Formula & Symmetry & System & Theory & Mean electron mass [m_e] \\
\hline
KLaHf$_{2}$O$_{6}$ & Amm2, #38 & at 4 gigapascals & DFT (PBEsol) & 0.57 \\